We ran HSE06 on a neutral vacant Zn site (Va(Zn)) in ZrRhZnIn in F-43m, cubic (32-atom simulation cell, with respect to the elemental phases) (remark: doubtful: it includes the strain energy of another functional's geometry) and found that its energy of formation is 0.5 eV. We ran r²SCAN+rVV10 on a neutral H interstitial in Mg2FeGa3 in P63/mmc (36-atom cell, from the pure elements) (remark: doubtful: it includes the strain energy of another functional's geometry) and found that its energy of formation is 0.3 eV. When a neutral Sb vacancy in Ni2SnSb in P-6m2 (32-atom cell, from the pure elements) is calculated with mBEEF (remark: doubtful: it includes the strain energy of another functional's geometry), the energy of formation is 3.0 eV. When a neutral vacant Ba site (Va(Ba)) (next to 10 Au and 2 Cu) in Ba2Au3Cu in Fmmm, orthorhombic (36-atom simulation cell, with respect to the elemental phases) is calculated with HSE06 (remark: doubtful: it includes the strain energy of another functional's geometry), the energy of formation is 2.9 eV.